Simulation summary

compound; functional; remark; adsorption energy from the free atom (negative if bound) [eV]
a single Co adatom on Al(111) with Mn in a quarter of its top layer; RPBE; "the same calculation in r2SCAN+rVV10 missed its lab check on metal adatoms; a lower site may have been missed; the adatom is metastable, as it's lower once it enters or rearranges the surface; the adatom is partly embedded, or the surface buckles under it; functionals disagree on its spin; the added element's arrangement is assumed"; -3.886
single Al atom adsorbed on Ru(0001) at a biaxial strain of −3%; RPBE; the same calculation in r2SCAN+rVV10 missed its lab check on metal adatoms; -3.497
single W adatom on bare WC(0001), ending in W; rev-vdW-DF2; the same calculation in r2SCAN+rVV10 missed its lab check on metal adatoms; -6.731
single Co adatom on Ta(110) with Mo in a quarter of its top layer; RPBE; "the same calculation in r2SCAN+rVV10 missed its lab check on metal adatoms; functionals disagree on its spin; the added element's arrangement is assumed"; -4.262